## Mo3Ta4 [P6/mmm]
PBEsol+DMFT results
largest lasting moment of a d shell in the paramagnet: 0.068 μB
largest instantaneous moment of a d shell: 1.743 μB
mass enhancement of the quasiparticles: 1.031

## CuTi2Te4 [I41/amd], Ag substituting for Cu, 1 in 4
PBEsol+DMFT results
largest lasting moment of a d shell in the paramagnet: 0.375 μB
largest instantaneous moment of a d shell: 1.582 μB

## Al2Rh4FeMn [P4/mmm], Mg_Mn defect, 1 in 4
PBEsol+DMFT results
largest lasting moment of a d shell in the paramagnet: 3.943 μB
largest instantaneous moment of a d shell: 4.053 μB

## InCoRhHf [I-4m2], Fe_Rh defect, 1 in 8
PBEsol+DMFT results
largest lasting moment of a d shell in the paramagnet: 0.667 μB
largest instantaneous moment of a d shell: 1.796 μB

## AuPdSrSi2 [I-4m2], Ga_Si defect, 1 in 10
PBEsol+DMFT results
largest lasting moment of a d shell in the paramagnet: 0.016 μB
largest instantaneous moment of a d shell: 0.680 μB

## Cu8Cr(001) surface [I4/mmm], 3.6 Å film
PBEsol+DMFT results
largest lasting moment of a d shell in the paramagnet: 4.561 μB
largest instantaneous moment of a d shell: 4.611 μB

## RuCo2Cu [I-4m2], (100) surface, 5.3 Å film
PBEsol+DMFT results
largest lasting moment of a d shell in the paramagnet: 1.514 μB
largest instantaneous moment of a d shell: 1.844 μB
mass enhancement of the quasiparticles: 3.291

## RhW [P-1]
PBEsol+DMFT results
largest lasting moment of a d shell in the paramagnet: 0.028 μB
largest instantaneous moment of a d shell: 1.274 μB
mass enhancement of the quasiparticles: 1.040

## HfCo2Al [Fm-3m], Ta substituting for Hf, 1 in 8
PBEsol+DMFT results
largest lasting moment of a d shell in the paramagnet: 0.382 μB
largest instantaneous moment of a d shell: 1.422 μB

## GaRhLi2 [F-43m], neutral V_Li defect (next to 4 Ga and 4 Li), 32-atom cell
PBEsol+DMFT results
largest lasting moment of a d shell in the paramagnet: 0.048 μB
largest instantaneous moment of a d shell: 1.110 μB

## InNi8 [I4/mmm]
PBEsol+DMFT results
largest lasting moment of a d shell in the paramagnet: 0.274 μB
largest instantaneous moment of a d shell: 1.029 μB
mass enhancement of the quasiparticles: 2.148

## V4AlSe8 [F-43m], (001) surface, 15.1 Å film
PBEsol+DMFT results
largest lasting moment of a d shell in the paramagnet: 2.395 μB
largest instantaneous moment of a d shell: 2.757 μB